Computed values

- CdTl2Br4 (P4_2/mcm, No. 132): r²SCAN volume 35 Å³/atom
- SnZr2Hf3Sb3 (Cmcm, No. 63): r²SCAN volume 22 Å³/atom
- U2Sc7S10 (Pm, No. 6): r2SCAN+rVV10 largest atomic moment 2.28 μB, magnetisation 0.00 T, size of the spin polarisation at Fermi level 0.0 %, lead of parallel spins over the best other order -14 meV per magnetic atom
- UAgF6 (P4_2/m, No. 84): GGA-PBEsol net magnetic moment 0.0 μB/atom
- GaMnCa (P4/nmm, No. 129): r²SCAN net magnetic moment 1.3 μB/atom
- ZrNBr (Pmmn): derived from G0W0 with the Bethe-Salpeter equation (from r2SCAN) calculated mismatch between the optical gap and 2.1 eV 0.72 eV
- TaMnFe4Ge2 (R-3m): GGA-PBE net magnetic moment 0.5 μB/atom
- HfIBr (P2_1/m, No. 11): HSEsol calculated least direct gap 1.20 eV, density 7.14 g/cm³, energy above competing phases 56 meV/atom
- MnTeO4 (I-4, No. 82): r2SCAN+U formation energy -1.3 eV/atom
- Hg4CsCl5 (Cm, No. 8): HSE calculated band gap 3.5 eV
- WCuBa2O6 (I4/mmm, No. 139): r²SCAN shear modulus 64 GPa, Young's modulus 164 GPa
- Mn3Cr2Si3O12 (Ia-3d): r2SCAN+U (remark: the magnetic order is undecided) net magnetic moment 1.1 μB/atom